At the r2SCAN+rVV10 on rev-vdW-DF2 geometries level, an ordered monolayer of the phosphonic acid C12H27O3P (R-PO(OH)2 → RPO3H* + H*, R = dodecyl, H* on a surface anion) on bare tetragonal SrTiO3(001), TiO2-ended (3.3 molecules per nm², 1 per cell) (remark: this kind of calculation missed its lab check; such changes were mostly too negative) shows a change in work function on coating (the step in the vacuum level, with no band bending) of -0.83 eV. According to rev-vdW-DF2, an ordered monolayer of the carboxylic acid C19H38O2 (R-COOH → RCOO* + H*, R = octadecyl, H* on a surface anion) on uncoated rutile-phase GeO$_2$(110) (grafting density 3.74 molecules/nm², 2 per simulation cell) (remark: this kind of calculation missed its lab check; sensitive to the slab's thickness; such changes were mostly too negative) has a change in work function on coating (the step in the vacuum level, with no band bending) of -2.48 eV. At the BEEF-vdW on rev-vdW-DF2 geometries level, an ordered monolayer of the phosphonic acid C18H39O3P (R-PO(OH)2 → RPO3H* + ½ H2, R = octadecyl) on unmodified iridium (111) (grafting density 3.93 molecules/nm², 1 per simulation cell) (remark: this kind of calculation missed its lab check; such changes were mostly too negative) shows a change in work function on coating of -1.95 eV. At the rev-vdW-DF2 level, an ordered monolayer of the phosphonic acid C12H11O3P (R-PO(OH)2 → RPO3H* + ½ H2, R = biphenyl-4-yl) on bare Al(111) (4.15 molecules per nm², 2 per cell) (remark: this kind of calculation missed its lab check; such changes were mostly too negative; a thicker slab binds a little more weakly; a proton has passed between the heads, so the equation gives their average form) shows a change in work function on coating of -1.79 eV. According to r2SCAN+rVV10 on rev-vdW-DF2 geometries, an ordered monolayer of the sulfonic acid C18H38O3S (R-SO3H → RSO3* + ½ H2, R = octadecyl) on unmodified silver (111) (grafting density 3.97 molecules/nm², 2 per simulation cell) (remark: this kind of calculation missed its lab check; such changes were mostly too negative) has a change in work function on coating of -0.99 eV. At the BEEF-vdW on rev-vdW-DF2 geometries level, an ordered monolayer of the carboxylic acid C11H5F17O2 (R-COOH → RCOO* + ½ H2, R = 1H,1H,2H,2H-perfluorodecyl) on unmodified platinum (111) (grafting density 3.75 molecules/nm², 1 per simulation cell) (remark: this kind of calculation missed its lab check; such changes were mostly too negative) shows a change in work function on coating of 0.34 eV. At the rev-vdW-DF2 level, an ordered monolayer of the thiol C10H5F17S (R-SH → RS* + H*, R = 1H,1H,2H,2H-perfluorodecyl, H* on a surface anion) on uncoated beta-Ga$_2$O$_3$(010) (grafting density 2.91 molecules/nm², 2 per simulation cell) (remark: this kind of calculation missed its lab check; such changes were mostly too negative) shows a change in work function on coating (the step in the vacuum level, with no band bending) of -0.03 eV. According to optB88-vdW on rev-vdW-DF2 geometries, an ordered monolayer of the carboxylic acid C7H5F9O2 (R-COOH → RCOO* + H*, R = 1H,1H,2H,2H-perfluorohexyl, H* on a surface anion) on uncoated rutile-phase TiO$_2$(110) (grafting density 2.61 molecules/nm², 1 per simulation cell) (remark: this kind of calculation missed its lab check; sensitive to the slab's thickness; such changes were mostly too negative) has a change in work function on coating (the step in the vacuum level, with no band bending) of -0.24 eV. At the optB88-vdW on rev-vdW-DF2 geometries level, an ordered monolayer of the aminosilane C16H37NSi (O-H* + R-SiMe2(NMe2) → O-SiMe2R* + HNMe2, R = dodecyl) on (0001) face of 4H-SiC fully covered with OH, one on each surface Si atom (grafting density 3.05 molecules/nm², 1 per simulation cell) (remark: this kind of calculation missed its lab check; on the hexagonally stacked one of this polytype's two terraces; such changes were mostly too negative; the uncoated slab has two close forms, which differ in work function; the reference surface relaxed to a lower form) shows a change in work function on coating (the step in the vacuum level, with no band bending) of -0.41 eV. At the BEEF-vdW on rev-vdW-DF2 geometries level, an ordered monolayer of the carboxylic acid C11H5F17O2 (R-COOH → RCOO* + ½ H2, R = 1H,1H,2H,2H-perfluorodecyl) on adsorbate-free θ-phase TaN(0001) with Ta as the top layer (grafting density 3.84 molecules/nm², 2 per simulation cell) (remark: this kind of calculation missed its lab check; such changes were mostly too negative; a carboxylate has bent over, and binds through its carbon too) shows a change in work function on coating of -0.44 eV. According to BEEF-vdW on rev-vdW-DF2 geometries, an ordered monolayer of the phosphonic acid C10H6F17O3P (R-PO(OH)2 → RPO3H* + H*, R = 1H,1H,2H,2H-perfluorodecyl, H* on a surface anion) on uncoated rutile-phase SnO$_2$(110) (grafting density 2.33 molecules/nm², 1 per simulation cell) (remark: this kind of calculation missed its lab check; sensitive to the slab's thickness; such changes were mostly too negative; protons moved, so the layer isn't quite the equation's product) has a change in work function on coating (the step in the vacuum level, with no band bending) of 0.09 eV. According to rev-vdW-DF2, an ordered monolayer of the phosphonic acid C6H2F5O3P (R-PO(OH)2 → RPO3H* + H*, R = pentafluorophenyl, H* on a surface anion) on bare ($\bar{1}$11)-oriented monoclinic ZrO$_2$ surface (grafting density 3.38 molecules/nm², 3 per simulation cell) (remark: this kind of calculation missed its lab check; such changes were mostly too negative; protons moved, so the layer isn't quite the equation's product) has a change in work function on coating (the step in the vacuum level, with no band bending) of 0.35 eV. According to optB88-vdW on rev-vdW-DF2 geometries, an ordered monolayer of the thiol C8H18S (R-SH → RS* + ½ H2, R = octyl) on clean TiC(100) surface (grafting density 3.57 molecules/nm², 1 per simulation cell) (remark: this kind of calculation missed its lab check; such changes were mostly too negative; noisy by about 0.05 eV) has a change in work function on coating of -1.78 eV. At the BEEF-vdW on rev-vdW-DF2 geometries level, an ordered monolayer of the thiol C11H25NS (R-SH → RS* + ½ H2, R = 11-aminoundecyl) on bare Cu(100) (5.26 molecules per nm², 2 per cell) (remark: this kind of calculation missed its lab check; without the metal adatoms that real thiolates bind; such changes were mostly too negative) shows a change in work function on coating of -2.27 eV. At the rev-vdW-DF2 level, an ordered monolayer of C6H6O (R-OH → RO* + ½ H2, R = phenyl) on bare Ru(0001) (3.97 molecules per nm², 2 per cell) (remark: this kind of calculation missed its lab check; such changes were mostly too negative; a ring has leant over, and binds through its carbons) shows a change in work function on coating of -1.01 eV. According to BEEF-vdW on rev-vdW-DF2 geometries, an ordered monolayer of the carboxylic acid C7HF5O2 (R-COOH → RCOO* + H*, R = pentafluorophenyl, H* on a surface anion) on bare GaN(10-10) (2.43 molecules per nm², 2 per cell) (remark: this kind of calculation missed its lab check; such changes were mostly too negative) has a change in work function on coating (the step in the vacuum level, with no band bending) of -0.40 eV. According to rev-vdW-DF2, an ordered monolayer of the phosphonic acid C11H25O4P (R-PO(OH)2 → RPO3H* + H*, R = 11-hydroxyundecyl, H* on a surface anion) on uncovered (10$\bar{1}$0) surface of hexagonal wurtzite-type ZnO (grafting density 2.39 molecules/nm², 2 per simulation cell) (remark: this kind of calculation missed its lab check; such changes were mostly too negative; protons moved, so the layer isn't quite the equation's product) has a change in work function on coating (the step in the vacuum level, with no band bending) of 0.25 eV. According to optB88-vdW on rev-vdW-DF2 geometries, an ordered monolayer of the phosphonic acid C6H7O3P (R-PO(OH)2 → RPO3* + H2, R = phenyl) on unmodified gold (111) (grafting density 4.58 molecules/nm², 2 per simulation cell) (remark: this kind of calculation missed its lab check; such changes were mostly too negative; noisy by about 0.05 eV; without the herringbone reconstruction) has a change in work function on coating of -0.16 eV. According to r2SCAN+rVV10 on rev-vdW-DF2 geometries, an ordered monolayer of C6H6O (R-OH → RO* + ½ H2, R = phenyl) on clean TiN(100) surface (grafting density 4.48 molecules/nm², 2 per simulation cell) (remark: this kind of calculation missed its lab check; such changes were mostly too negative) has a change in work function on coating of 1.01 eV. At the rev-vdW-DF2 level, an ordered monolayer of the thiol C6H6S (R-SH → RS* + H*, R = phenyl, H* on a surface anion) on clean AlN(10$\bar{1}$0) surface (grafting density 4.32 molecules/nm², 2 per simulation cell) (remark: this kind of calculation missed its lab check; such changes were mostly too negative) shows a change in work function on coating (the step in the vacuum level, with no band bending) of -0.28 eV. According to rev-vdW-DF2, an ordered monolayer of the amine C4H11N (R-NH2 → RNH2*, R = butyl) on bare CoSi2(111), ending in a Si-Co-Si trilayer (grafting density 3.28 molecules/nm², 2 per simulation cell) (remark: this kind of calculation missed its lab check; such changes were mostly too negative; not every molecule is bonded to the surface) has a change in work function on coating of -2.14 eV. According to optB88-vdW on rev-vdW-DF2 geometries, an ordered monolayer of the silanetriol C6H3F5O3Si (O-H* + R-Si(OH)3 → O-Si(OH)2R* + H2O, R = pentafluorophenyl) on OH-terminated α-quartz SiO$_2$(0001) with 9.7 geminal OH groups per nm² (grafting density 2.44 molecules/nm², 1 per simulation cell) (remark: this kind of calculation missed its lab check; such changes were mostly too negative; the silanes aren't cross-linked) has a change in work function on coating (the step in the vacuum level, with no band bending) of 0.10 eV.